Calculated properties

C₁₇H₁₉ClN₂O (No. 2); r²SCAN+rVV10; electron mass (along a) 4.2 m_e; electron mass (at 4° from the normal to the ac plane) 31 m_e
NaTlAg2Te2 (P-3m1); r²SCAN+rVV10; electron mass (in the ab plane) 0.076 m_e; electron mass (along c) 0.70 m_e
Cu1 O3 Ta1 (No. 12); DFT-r2SCAN; electron mass (along b) 2.0 m_e; electron mass (at 3° from [10−1]) 5.1 m_e; electron mass (at 23° from [101]) 28 m_e
In1 P1 S4 (No. 12); r²SCAN+rVV10; electron mass (along b) 0.47 m_e; electron mass (at 5° from [10−1]) 0.68 m_e; electron mass (at 23° from the normal to the ab plane) 0.91 m_e